Simulation summary

| formula | system | functional | remark | principal ²⁹Si hyperfine value (smallest in size) [MHz] | principal ²⁹Si hyperfine value (middle in size) [MHz] | principal ²⁹Si hyperfine value (largest in size) [MHz] |
|---|---|---|---|---|---|---|
| silicon (Si) | Au<sub>Si</sub>-C<sub>Si</sub>, charge -1, spin 1, about C3v symmetry, nucleus: Si with 4 Si at 2.36 to 2.37 Å, 5.97 Å from the atom with the most spin, mean of 6 alike | DFT-HSE06 | the isotropic part lacks core polarization | -12.1 | -12.4 | -18.8 |